First-principles data

We ran r²SCAN+rVV10 on a neutral Te vacancy in Bi3SbTe6 (P21/m) (Te-rich) and found that its formation energy is 1.35 eV.
We ran r²SCAN on a neutral O monovacancy in srilankite O6Ti2Zr (O-rich limit) and found that its formation energy is 5.69 eV.
When a neutral O monovacancy in tetragonal BaLa2O5Zn (No. 140) (O-rich limit) is calculated with r²SCAN, the formation energy is 5.31 eV.
We ran r²SCAN+rVV10 on a neutral Ag vacancy in Ag2Al2Te3Se (C2) (Ag-rich) and found that its formation energy is 0.62 eV.
We ran r²SCAN on a neutral Ga monovacancy in orthorhombic Dy2Ga3Pd4 (No. 64) (Ga-rich limit) and found that its formation energy is 1.47 eV.
When a neutral Mg vacancy in MgZnS2 (P-4m2) (Mg-rich) is calculated with r²SCAN+rVV10, the formation energy is 6.14 eV.
We ran r²SCAN+rVV10 on a neutral Te monovacancy in tetragonal ordered Mg0.25Cd0.25Zn0.5Te (No. 82) (Te-rich limit) and found that its formation energy is 3.23 eV.
We ran r²SCAN on a neutral Hf monovacancy in orthorhombic HfO4Sn (No. 65) (Hf-rich limit) and found that its formation energy is 17.61 eV.
When a neutral Pr monovacancy in orthorhombic PrRh2Th (No. 38) (Pr-rich limit) is calculated with r²SCAN, the formation energy is 3.01 eV.
We ran r²SCAN on a neutral Ag monovacancy in monoclinic Ag4O5Te (No. 15) (Ag-rich limit) and found that its formation energy is 0.75 eV.
We ran r²SCAN+D4 on a neutral Te monovacancy in orthorhombic GeTe (No. 62) (Te-rich limit) and found that its formation energy is 1.78 eV.
When a neutral Hf vacancy in Ba2HfTiO6 (P4mm) (Hf-rich) is calculated with r²SCAN, the formation energy is 15.46 eV.
When a neutral O monovacancy in trigonal Ba3FeNb2O9 (No. 164) (O-rich limit) is calculated with r²SCAN, the formation energy is 5.82 eV.
When a neutral N monovacancy in monoclinic N6NbSc5 (No. 12) (N-rich limit) is calculated with r²SCAN, the formation energy is 3.80 eV.
We ran r²SCAN on a neutral Mn vacancy in Mn3Pt7 (C2/m) (Mn-rich) and found that its formation energy is 2.55 eV.
When a neutral O vacancy in Li4NiFe3(PO4)4 (Pm) (O-rich) is calculated with r²SCAN+U, the formation energy is 4.92 eV.